DFT results

compound, space group, system, experimental value, method, remark, result
trigonal MoReS3Se, "P3m1, #156", +1.5% biaxial strain in the (0001) plane, -, PBE+D3(BJ), -, DOS within ~0.2 eV of EF 0.480 states/eV per atom; strain energy 4.189 meV per atom; mean in-plane stress σ∥ (positive = tensile) 2.601 GPa
rhombohedral Ni2Cu3 intermetallic, "R-3m, #166", "+3% uniaxial strain along [0001], other dimensions held", -, GGA-PBEsol, -, "DOS within ~0.2 eV of EF 0.710 states/eV per atom; spin polarization near EF -12.22 %; strain energy 9.940 meV per atom; uniaxial stress (+ tensile, − compressive) 9.281 GPa"
tetragonal perovskite lead(II) titanate, -, +1.6% biaxial strain in the (110) plane, "unstrained PbTiO3 (tetragonal, P4mm): a = 3.904, c = 4.151 Å", GGA-PBEsol, doubtful, c-axis length 4.326 Å
trigonal Pb2HgSeTe2, "P3m1, #156", -, -, GGA-PBEsol, -, atomic volume 39.3 Å³ per atom
tetragonal nickel monosilicide, "P4/mmm, #123", -, -, SCAN, -, DOS within ~0.4 eV of EF 0.307 states/eV per atom
trigonal ordered W0.5Mo0.5SeTe, "P3m1, #156", "+2.25% biaxial strain in the (0001) plane, other dimensions held", -, PBE+D3(BJ), -, average distance from each atom to its closest neighbor 2.617 Å; shortest Mo–neighbor distance in the first coordination shell 2.558 Å; maximum first-shell Mo–neighbour separation r_max 2.724 Å
tetragonal bismuth oxytelluride, "I4/mmm, #139", on the lattice of Bi2O2Se, -, CHGNet 0.3.0 (machine-learned potential), -, C11 90.31 GPa; C12 72.26 GPa; C13 36.35 GPa; C33 60.47 GPa; C44 -3.53 GPa
monoclinic Fe2PAsSe6, "Cm, #8", -, -, rev-vdW-DF2, -, formation energy per atom -0.16 eV per atom
monoclinic ordered PtGe0.125Si0.875, "Pm, #6", -1.5% biaxial strain in the (100) plane, -, GGA-PBEsol, -, lattice constant a 5.699 Å; cell length b 7.130 Å; c-axis length 5.845 Å; ρ_calc 12.79 g/cc; average distance from each atom to its closest neighbor 2.423 Å; shortest Pt–neighbor distance in the first coordination shell 2.408 Å
rhombohedral MnPdNi2 intermetallic, "R3m, #160", -, -, GGA-PBEsol, not the ground state, DOS within ~0.2 eV of EF 1.724 states/eV per atom; mean magnitude of the group velocity on the Fermi surface 2.093 10⁵ m/s; spin polarization near EF -4.18 %; maximum site-projected spin moment 1.953 μ_B
trigonal tantalum niobium tungsten carbide TaNbWC3, "P3m1, #156", -, -, PET-OMAD-S (machine-learned potential), -, formation energy per atom -0.38 eV per atom
rhombohedral ordered Ga0.5Al0.5P, "R3m, #160", -, -, PET-OMAD-S+D3(BJ) (machine-learned potential), without LO-TO splitting, maximum zone-center phonon frequency (no LO-TO splitting) 447 cm-1
tetragonal ordered Hf0.8Zr0.2N, "I4/mmm, #139", -, -, DFT-LDA, -, atomic volume 11.2 Å³ per atom
wurtzite cadmium(II) telluride, -, -, "CdTe (F-43m): shear modulus = 14.2 GPa, Young's modulus = 37.3 GPa", Stillinger-Weber (force field), -, Hill-averaged shear modulus GH 19.95 GPa; Young's modulus (Voigt–Reuss–Hill average) 51.78 GPa; C11 70.61 GPa; C12 30.38 GPa; C13 26.97 GPa; C33 74.12 GPa
rhombohedral cadmium tin sulfide CdSnS3, "R3m, #160", -1.5% uniaxial strain along [1-100], -, DFT-LDA, -, atomic volume 20.5 Å³ per atom
tetragonal barium zirconium titanium oxide Ba3ZrTi2O9, "P4/mmm, #123", +1.5% shear strain between [100] and [001], -, GGA-PBEsol, doubtful, directionally averaged hole effective mass (harmonic mean) 1.260 m₀